Calculated properties

cubic SrTiO3, point defect Hf_Ti
functional: r²SCAN
hafnium Bader net charge at a total defect charge of 0: 2.65 e

gaseous ethylamine (EtNH2), C atom (bonded to 3 H and C), isolated molecule
functional: RPBE ΔSCF on r2SCAN+rVV10 geometries
C 1s core-electron binding energy (CEBE) relative to vacuum after calibration to a single measured line: 290.58 eV
C 1s core-level shift with respect to C bound to 4 H atoms in gaseous CH4: -0.26 eV

gaseous WF6(NMe3)⁻, doublet, in loosely held pieces, anion of: hexafluoro(trimethylamine)tungsten
functional: ωB97X-D3(BJ)
Hirshfeld charge on W: 0.70 e
minimum Hirshfeld charge on a single F atom: -0.29 e
highest Hirshfeld charge on any F atom: -0.26 e
Hirshfeld spin population on the W atom: 0.78
minimum Hirshfeld spin population on any F atom: 0.02
maximum Hirshfeld atomic spin population for F: 0.06

reaction Ir(MeCp)* + O* → Ir* + cyclo[C(CH3)(O)CHCHCHCH]* on Ir(211)
functional: r2SCAN+rVV10//rev-vdW-DF2
remark: this method puts whole depositions too far uphill
reaction energy relative to isolated adsorbed species, without coadsorbate interactions: 0.93 eV

amorphous Si3N4 with 4.3×10¹⁴ cm⁻² NH2 and 4.3×10¹⁴ cm⁻² NH, reaction C6H4N3* + H* → benzotriazole at a full inhibitor layer of benzotriazole (bound by benzotriazole + NH2* → C6H4N3* + NH3; 3.4 per nm²), 1.16 nm² supercell
functional: transition-state theory on r2SCAN+rVV10
remark: this method missed its lab check on layers' densities and losses; its edge-sharing tetrahedra may be unusually reactive; one patch of a glass that a learned potential made; the loss may only thin the layer; the products lie above the transition state; the saddle may be that of another motion; the slab has a lower form
log10 of the net rate per site in s⁻¹ at 150 °C, for this reaction in the absence of competing ones: -28.1
log10 of the net rate per site in s⁻¹ at 250 °C, for this reaction in the absence of competing ones: -19.4
log10 of the net rate per site in s⁻¹ at 350 °C, for this reaction in the absence of competing ones: -13.6
log10 of the net rate per site in s⁻¹ at 450 °C, for this reaction in the absence of competing ones: -9.5

unsupported 6-cation-layer slab model of the brookite TiO2 (001) surface, planes indexed in a 9.2 Å × 5.4 Å × 5.1 Å cell, no surface passivation, after in-plane cell relaxation, using pre-relaxation areas
functional: r2SCAN on r2SCAN+rVV10 geometries
remark: not checked against measurements
surface formation energy (mean of both faces): 1.1 J m⁻²
absolute value of the vacuum-level discontinuity across the film: 0.00 eV

interstitial F in amorphous In-Ga oxide (In:Ga = 2:1), at a site where it rests at charge -1 as a fluoride ion, with F bonded to Ga at 2.11 Å, In at 2.16 Å, In at 2.22 Å, Fermi level at the conduction band minimum, against ½F2
functional: DD-PBE0
remark: a learned potential made the glass; not checked against measurements; one site in one model
E_f (q = -1): -2.92 eV

alpha-Al2O3 in R-3c, vacancy of O, charge -2
functional: r²SCAN
remark: such values missed their lab check, which had only other elements
Al 2p EB(defective) − EB(pristine) in the initial-state picture for an atom 1.1 Å from the defect centre: -2.27 eV
Al 2p EB(defective) − EB(pristine) in the initial-state picture for an atom 1.8 Å from the defect centre: -0.91 eV
Al 2p EB(defective) − EB(pristine) in the initial-state picture for an atom 1.9 Å from the defect centre: -2.18 eV
Al 2p EB(defective) − EB(pristine) in the initial-state picture for an atom 2.0 Å from the defect centre: -2.07 eV
Al 2p EB(defective) − EB(pristine) in the initial-state picture for an atom 4.4 Å from the defect centre: -1.11 eV

gaseous MoCl2Br3⁻, triplet, anion of: tribromodichloromolybdenum
functional: B2GP-PLYP-D3(BJ)//ωB97X-D3(BJ)
remark: the singlet is spin-contaminated, so the true gap is probably about twice this
E(singlet) − E(triplet): 0.36 eV

SF6 on amorphous InGaZnO4 with 6.9 OH/nm², coverage 0.86 × 10¹⁴ cm⁻², molecular state
functional: ωB97M-V//r2SCAN+rVV10
remark: not checked against measurements; one small patch, and a learned potential made the glass; the surface is metastable, as it has a lower form
ΔE_ads (negative means binding): -0.39 eV

Al(CH3)3 on Cl/Rh(111) at an Cl precoverage of 6.0 atoms/nm², surface cell area 1.01 nm²
functional: rev-vdW-DF2
remark: the layer rearranges into a higher form than its reference, and a lower one may exist
closest Al(ads)–Rh(surf) contact: 2.45 angstrom
closest C(ads)–Rh(surf) contact: 2.17 angstrom
largest Al-C bond length inside the adsorbate: 2.23 angstrom
Al–H bond length in the adsorbate: 2.01 angstrom

Ge_Zn with added H near the a-Al2O3/a-InGaZn4O7 interface, 2.3 Å into the a-InGaZn4O7 from interface 1
functional: HISS
remark: one site in one model; a metastable level in HSE06; includes a wider rearrangement of the stack; the same calculation in HSE06 missed its lab check
(+2/+1) charge transition level above the VBM of amorphous InGaZn4O7: 1.81 eV

Si, Sb_Si–C_i center, q = 0, S = 1/2, approximate Cs symmetry
functional: HSE
summed spin population Σρ(C): 0.01 electrons
summed spin population Σρ(Sb): 0.04 electrons
summed spin population Σρ(Si): 0.95 electrons

bare Cu(111), bis(ethylcyclopentadienyl)ruthenium adsorbed on a full inhibitor layer of pyridine (bound by pyridine → C5H4N* + ½ H2; 4.7 per nm²), less one molecule per cell,, 1.48 nm² cell
functional: transition-state theory on rev-vdW-DF2//r2SCAN+rVV10
remark: not checked against measurements; with estimated vibrations
Arrhenius activation energy of molecular desorption at 250 °C: 0.68 eV
log10(k_des/s⁻¹) for molecular desorption at 150 °C: 10.1
log10(k_des/s⁻¹) for molecular desorption at 250 °C: 11.7
log10(k_des/s⁻¹) for molecular desorption at 350 °C: 12.7

antipolar orthorhombic (Pbca) HfO2 with Al on 6.25% of the cation sites and compensating vacancies on 1.56% of the O sites, with the dopants filling adjacent cation planes in turn, normal to the polar phase's b axis, stress-free, Hf30Al2O63 cell
functional: GGA-PBEsol
remark: not checked against measurements
ΔE relative to the polar Pca2_1 phase: -3.2 meV per formula unit

3C-SiC, point defect F_i, charge state -1, free-carrier scattering neglected, defect concentration 1 × 10²⁰ cm⁻³
functional: HSE06 (partly with r2SCAN force constants) + T-matrix and Boltzmann transport
remark: the same calculation in r2SCAN missed its lab check on dopants that give free carriers; the defect's scattering is probably a little low
average inverse relaxation time for phonon-defect scattering at 2 THz (force-constant change ΔK only): 0.10 ns⁻¹
average inverse relaxation time for phonon-defect scattering at 3 THz (force-constant change ΔK only): 0.54 ns⁻¹
average inverse relaxation time for phonon-defect scattering at 4 THz (force-constant change ΔK only): 1.8 ns⁻¹
average inverse relaxation time for phonon-defect scattering at 6 THz (force-constant change ΔK only): 9.2 ns⁻¹
average inverse relaxation time for phonon-defect scattering at 8 THz (force-constant change ΔK only): 32 ns⁻¹
average inverse relaxation time for phonon-defect scattering at 12 THz (force-constant change ΔK only): 31 ns⁻¹

Cu2O(100) with 5.6 bridging OH per nm² (a model of copper's native oxide), reaction Ru(PhEt)(Et-chd) → Ru(PhEt)* + Et-chd (Ru(PhEt)(Et-chd) = (1-ethyl-1,4-cyclohexadiene)(ethylbenzene)ruthenium), 1.43 nm² cell
functional: rev-vdW-DF2//r2SCAN+rVV10
remark: not checked against measurements
overall energy change of reaction from isolated reactants to isolated products: 1.11 eV

reaction Co(NO)* → Co* + NO* on Co/Si-terminated CoSi(100) precovered with 15.4 Si per nm², surface cell area 1.17 nm²
functional: RPBE//rev-vdW-DF2
remark: the surface itself rearranges; the layer rearranges into a higher form than its reference, and a lower one may exist; the program warned about an electronic state
reverse reaction barrier with respect to separately adsorbed products: 1.41 eV

pristine RuAl (110) facet, Cl atom (in AlCl2; bonded to Al) of reacted AlCl3 (split into AlCl2 (on Ru) and Cl (on Al and Ru)), adsorbed at a surface density of 1.00 × 10¹⁴ per cm²
functional: RPBE ΔSCF on r2SCAN+rVV10 geometries
remark: its lab check passed, but had no case like this; other products may be lower
EB(Cl 2p3/2) (EF = 0, calibrated to one experimental line): 198.49 eV

complex of NbH(CH3O)4 with CH3OSiH2SiH3 formed when Nb(CH3O)5 and Si2H6 exchange ligands in the gas phase, spin multiplicity 1
functional: PBE0-D3(BJ)//ωB97X-D3(BJ)
remark: not checked against measurements
enthalpy at 298 K with respect to the infinitely separated reactants: -4.9 kJ mol⁻¹

BaIn in Cmcm, crystal structure from r2SCAN, cell edges c, a, b in order of increasing length
functional: r2SCAN + spin-orbit coupling + Boltzmann transport with a constant mean free path
remark: the same calculation in r2SCAN missed its lab check; the mean Hall coefficient's sign depends on the scattering that is assumed
weak-field ordinary Hall coefficient at 295 K with the magnetic field along the a axis: 7.37 ×10⁻¹⁰ m³/C
ordinary Hall coefficient R0 at 295 K in a weak field parallel to b (negative for electron-like carriers): 5.93 ×10⁻¹⁰ m³/C
low-field ordinary Hall coeff. (295 K, B ∥ c, n-type negative): -8.03 ×10⁻¹⁰ m³/C
295 K ordinary Hall coeff. (low field, avg. over directions, − for electrons, + for holes): 1.75 ×10⁻¹⁰ m³/C

wurtzite AlN with Lu on 16.7% of the cation sites, (0001) film at +3% biaxial strain, one quasi-random Al40Lu8N48 cell, uniform polarization reversal through the layered hexagonal structure
functional: r2SCAN+rVV10
remark: this method missed its lab check; real films switch at far lower fields
forward intrinsic coercive field (maximum-slope estimate from the switching path): 20.6 MV/cm
intrinsic coercive field for backward switching, from the steepest slope of the energy path: 20.6 MV/cm

B31 NiSi, H_i diffusion, path: the lowest for long-range travel along one line
functional: r²SCAN
remark: not checked against measurements
migration energy: 0.28 eV
ΔVm (> 0 if the migration barrier rises under compression): 1.7 Å^3
rate of change of the diffusion barrier with equibiaxial tensile strain in the (001) plane: 20 meV/%
strain derivative of the migration barrier for uniaxial stress along [100] (tensile strain positive): 21 meV/%

reaction 5 Mo(N(CH3)2)4(g) + 3 SiH4(g) → Mo5Si3(s) + 16 HN(CH3)2(g) + 4 CH3NCH2(g)
functional: rev-vdW-DF2
remark: this method missed its lab check, putting depositions too far uphill
E_elec(products) − E_elec(reactants): -6.97 eV
free energy change of the reaction at 200 °C, 1 bar of each gas: -15.14 eV
free energy change of the reaction at 300 °C, 1 bar of each gas: -16.97 eV
free energy change of the reaction at 400 °C, 1 bar of each gas: -18.77 eV

H interstitial near the interface of coherent Si0.75Ge0.25 on Si(001), 6.8 Å from interface 1 into the Si, q = +1: bonded to 2 Si, q = -1: bonded to 1 Si
functional: TASK
remark: one site in one model; the same calculation in HSE06 missed its lab check
disproportionation energy U_eff for 2 D^q → D^(q+1) + D^(q−1), q = 0: -0.17 eV

sp²-bonded a-BN, reaction B-N + NH3 → B-NH2 + H-N of one molecule with one B-N bond, representative scissile bond of 1.47 Å, attacked B center 3-fold coordinated by N, departing N 3-fold by B, angled 110° and 122° from that bond
functional: r2SCAN+rVV10
remark: the glass is a bond-switching model; other bonds change too
ZPE correction to the energy of the reactant complex (relative to the isolated molecule and pristine glass): 0.16 eV

CoPtO2 delafossite, cell and coordinates from the r²SCAN meta-GGA
functional: r2SCAN + Boltzmann transport with a constant relaxation time
remark: this method missed its lab check on Hall coefficients for a constant mean free path; the mean Hall coefficient's sign depends on the scattering that is assumed; may not be converged; so anisotropic that a polycrystal's value can lie far from the mean; numerically unsure, as it hardly conducts in one direction
weak-field ordinary Hall coefficient at 295 K with the magnetic field along the a axis: -0.214 ×10⁻¹⁰ m³/C
low-field ordinary Hall coeff. (295 K, B ∥ c, n-type negative): -3.04 ×10⁻¹⁰ m³/C
295 K ordinary Hall coeff. (low field, avg. over directions, − for electrons, + for holes): -1.16 ×10⁻¹⁰ m³/C

amorphous HfO2, reaction Hf-O + HCl → Hf-Cl + H-O of one molecule with one Hf-O bond, at one 2.12 Å bond picked as typical, with the attacked Hf bonded to 6 O, and the leaving O to 4 Hf at angles of 89°, 102° and 137° to the bond
functional: rev-vdW-DF2 on r2SCAN+rVV10 geometries
remark: the same calculation in r2SCAN+rVV10 missed its lab check on reaction energies; a learned potential made the glass; other bonds change too; the search is unsure in glasses with a metal; the molecule falls apart with no barrier
reaction energy ΔE referenced to the isolated molecule and the bare glass, negative if favorable: 1.80 eV

rutile-structured TiO2 with Ti-site co-substitution of 1 Al and 1 Ta per 8-f.u. supercell, lowest-energy configuration found, (101) film coherently strained to RuO2, space group P1, ideal rutile axes
functional: GGA-PBEsol
remark: the same calculation in PBEsol on the r2SCAN+rVV10 structure missed its lab check; for one orientation of the dopants
electronic contribution to the permittivity along a: 6.65
high-frequency relative permittivity ε∞ in the b direction: 6.44
c-axis electronic dielectric constant: 7.48

an O vacancy near the interface of amorphous HfO2 on amorphous In3GaZn2O8, 6.4 Å into the amorphous In3GaZn2O8 from interface 1, at a site bonded to 1 Ga + 2 In + 1 Zn
functional: TASK
remark: one site in one model; shallow levels aren't counted; a lower structure may be missing
stable charge state at the VBM of amorphous In3GaZn2O8: 2 e
stable charge state with the Fermi level at the conduction band minimum of a-In3GaZn2O8: 0.00 e

free pair of neutral carbon and scandium atoms, lowest-energy spin-unrestricted solution found
functional: scalar-relativistic PBE0
remark: unlike r2SCAN's
N↑ − N↓ at 0.15 Å separation: 3
N↑ − N↓ at 0.2 Å separation: 1

a Si vacancy near the interface of SiO2 on Si(001) (model 3), 3.3 Å into the Si from interface 2, at a site bonded to 4 Si, Fermi level at the VBM of Si, against Si
functional: r²SCAN
remark: one site in one model; a nearby site is lower; a lower state of another sort isn't counted; the defect moves or rebonds away from this site; not checked against measurements
E_f (q = -2): 4.59 eV